HSE06 predicts that Al on Si's site next to Mg on Si's site in 4H-SiC (P63mc) (4H polytype, charge 0, spin 3/2, on the hexagonal site of Si and the quasi-cubic site of Si, about Cs symmetry, nucleus: Si with 4 C at 1.85 to 1.89 Å, 3.84 Å from the atom with the most spin, mean of 4 alike) has a local spin population from Voronoi analysis of 0.005 electrons, an integrated s spin density inside the atomic PAW sphere of -0.003 electrons, a Np↑ − Np↓ in the atom's PAW sphere of -0.005 electrons and a d-projected spin magnetization within the atom's PAW sphere of 0.010 electrons.

PBEsol on HSE06 geometries predicts that a Sc(Hf)-Ta(Hf) pair in HfO₂ (Pca2₁, No. 29) (charge -1, spin 1/2, about C1 symmetry, nucleus: Hf with 7 O at 2.04 to 2.25 Å, 3.51 Å from the atom with the most spin) (remark: the electron may be partly the host's own) has a local spin population from Voronoi analysis of 0.006 electrons.

PBEsol on HSE06 geometries predicts that an Au(Si)-Liᵢ pair in Si (charge 0, spin 1, about C3v symmetry, nucleus: Au with 4 Si at 2.36 to 2.45 Å and 1 Li at 2.48 Å, part of the defect and with the most spin) (remark: the ground state is unsure) has a local spin population from Voronoi analysis of 0.288 electrons.